Simulation summary

Compound  Theory  Remark  Log10 of the forward rate constant in s⁻¹ (200 °C)  Log10 of the forward rate constant in s⁻¹ (300 °C)  Log10 of the forward rate constant in s⁻¹ (400 °C)  Log10 of the backward rate constant in s⁻¹ (300 °C, per site at unit coverages)
scission of surface-bound CHNH$_2$ into surface-bound NH$_2$ and CH on Pt(111)  harmonic transition-state theory on rev-vdW-DF2  this method missed its lab check on barriers  1.0  3.3  4.9  2.0